Pb2HfNbO6 (space group R3m); SOGGA; heat of formation: -2.3 eV atom⁻¹
AgSc4AlSe8 (space group No. 111); r2SCAN+SOC; mh* (harmonic average over directions): 1.219 m₀
zincblende beryllium telluride, +4.5% shear, axes [110] and [001]; HSE06; calculated bandgap: 2.5 eV [expt.: unstrained BeTe (F-43m): band gap = 2.8 eV (indirect)]
Fe6BSi2 (space group No. 189); PBEsol; mean atomic volume: 10 A^3/atom